DFT results

We ran r2SCAN+rVV10 on BaBiSb (No. 63) and found that its imaginary part of the interband dielectric function at 3 eV is 7.2 and its imaginary part of the interband dielectric function at 5 eV is 8.2.

We ran DFT-r2SCAN on Zr3NbRu4 (No. 47) and found that its imaginary part of the interband dielectric function at 3 eV is 23 and its imaginary part of the interband dielectric function at 5 eV is 15.

When Mg2IrGa3 (No. 194) is calculated with DFT-r2SCAN, the imaginary part of the interband dielectric function at 0.5 eV is 42, the imaginary part of the interband dielectric function at 0.75 eV is 30, the imaginary part of the interband dielectric function at 1 eV is 20, the imaginary part of the interband dielectric function at 1.25 eV is 14, the imaginary part of the interband dielectric function at 1.5 eV is 17 and the imaginary part of the interband dielectric function at 2 eV is 20.

When SrCu2Zn3 (No. 63) is calculated with DFT-r2SCAN, the imaginary part of the interband dielectric function at 0.5 eV is 134, the imaginary part of the interband dielectric function at 0.75 eV is 83, the imaginary part of the interband dielectric function at 1 eV is 37, the imaginary part of the interband dielectric function at 1.25 eV is 25, the imaginary part of the interband dielectric function at 1.5 eV is 17 and the imaginary part of the interband dielectric function at 2 eV is 9.3.